First-principles data

HSE06 hybrid DFT predicts that As on Si's site next to Pt on Si's site in diamond cubic Si (space group Fd-3m) (charge 0, spin 1/2, about Cs symmetry, nucleus: Si with 4 Si at 2.35 to 2.39 Å, 3.79 Å from the atom with the most spin, mean of 2 alike) (remark: the isotropic part lacks core polarization) has a principal ²⁹Si hyperfine value (smallest in size) of -21.6 MHz, a principal ²⁹Si hyperfine value (middle in size) of -22.2 MHz and a principal ²⁹Si hyperfine value (largest in size) of -30.3 MHz.